DFT results

gaseous TiF(OH)3⁻, doublet, anion of: fluorotrihydroxotitanium; ωB97X-D3(BJ); θ_max(O–Ti–O) 109 degrees
an O vacancy in amorphous In-Ga-Zn oxide (In:Ga:Zn = 5:1:6), 162-atom sample no. 7; DD-PBE0 + transition-state theory with r²SCAN prefactors (remark: a learned potential made the glass; not checked against measurements; the highest saddle's energy is only estimated; corrected for the glass's own relaxation); activation energy of the defect diffusion coefficient, charge +2, 100–400 °C 1.30 eV; log10 of the diffusion prefactor in cm²/s (charge +2, 100 to 400 °C) -1.4